Crystal & Symmetry & System & Functional & Remark & Result \\
\hline
cubic carbon & Fd-3m & C self-interstitial complexed with substitutional Al (C_i–Al_C), charge -2, spin 1/2, about Cs symmetry, nucleus: C with 4 C at 1.44 to 1.58 Å, 2.22 Å from the atom with the most spin, mean of 2 alike & r²SCAN on HSE06 geometries & in a test radical the isotropic part was over 25% off the all-electron value & isotropic ¹³C hyperfine coupling a 72.7 MHz; axial ¹³C hyperfine coupling b (A∥ = a + 2b) 5.41 MHz \\
4H-carborundum & P63mc & Pd-for-Si substitution (Pd_Si), 4H polytype, charge +1, spin 1/2, on the hexagonal site of Si, about C3v symmetry, nucleus: C with 4 Si at 1.88 to 1.89 Å, 2.95 Å from the atom with the most spin, mean of 3 alike & HSE06 & - & isotropic ¹³C hyperfine coupling a 10.0 MHz; axial ¹³C hyperfine coupling b (A∥ = a + 2b) 2.61 MHz; net spin on the atom (in its Voronoi cell) 0.024 electrons; net s spin on the atom (in its PAW sphere) 0.002 electrons; net p spin on the atom (in its PAW sphere) 0.013 electrons \\